First-principles data

Formula  Symmetry  Case  Functional  Computed band gap [eV]
GaScAl2N4  R-3m  -  PBE  1.23
cubic antiperovskite Ca3NSb  -  +3.6% uniaxial strain along [001]  SCAN  0.51